Computed values

H2 adsorbed on Mo(321) with an Cl precoverage of 7.2 nm⁻², lateral cell area: 1.11 nm²
functional: rev-vdW-DF2
remark: this method missed its lab check on clean surfaces; it may split as it lands
adsorption energy relative to that on the clean surface (positive = destabilized): 0.21 eV

Si–O bond scission in aqueous Si(OSiH3)(OH)2-OH, a molecular model of SiO2, by H2O with the aid of H3PO4, associative pathway, 3 additional explicit waters, etchant concentration 1 mol/L
functional: ωB97M-V/SMD//B3LYP-D4
remark: this method missed its lab check
overall free-energy barrier ΔG‡ (25 °C, largest climb from the reactants or any earlier minimum): 80.1 kJ/mol
log10 of the Eyring rate constant per bond (s⁻¹) at 25 °C and 1 M etchant: -1.2
decimal logarithm of the second-order Eyring rate coefficient per bond in dm³ mol⁻¹ s⁻¹ at 25 °C and infinite dilution: -1.2

(101) surface of α-cristobalite SiO2 with 4.9 Q³ silanols/nm², band of the Hf-Cl stretch of Cl bonded to Hf (2 modes per cell) at the reacting site after the step O-HfCl3* + H2Se → O-HfCl2(SeH)* + HCl (earlier: HfCl4 binds at O-H and loses Cl as HCl), A_cell = 1.6 nm²
functional: r²SCAN+rVV10
remark: the product may have lower forms
avg. bond length (stretching bonds): 2.343 Å
Cartesian harmonic force constant k coupling the two atoms along their bond: 13.0 eV/Å²

non-crystalline In–Ga–Zn oxide with [In]:[Ga]:[Zn] = 1:4:1, O atom (bonded to 1 In and 2 Ga; 2.94 Å from the defect) at interstitial H (charge -1; as a hydroxyl; nearest metals Ga at 2.5 Å, Ga at 2.7 Å, In at 2.7 Å, In at 2.7 Å and Zn at 2.8 Å)
functional: LAK on r²SCAN geometries
remark: such values missed their lab check; a learned potential made the glass; metals trap two of the electrons, and in HSE06 such forms are almost never as stable as charge +1; includes a lasting rearrangement of the glass
oxygen-17 quadrupolar coupling C_Q: 3.87 MHz